DFT results

Task: estimate the HISS result for interstitial H near the interface of SiO2 on Si(001) under 1.5% biaxial compression (0.5 Å into the amorphous SiO2 from interface 1, bonded to 1 Si at charge +1, bonded to 1 Si at charge -1) (remark: one site in one model; shallow levels aren't counted).
Answer: q for all EF within the Si band gap 1 e

Q: What does HISS give for V_O near the Si₄O₅N₂/Si(001) interface (layer: amorphous Si₄O₅N₂, distance from interface 1: 0.6 Å, bonded atoms: 2 Si) (remark: one site in one model; shallow levels aren't counted)?
A: The q for all EF within the Si band gap is 0.00 e.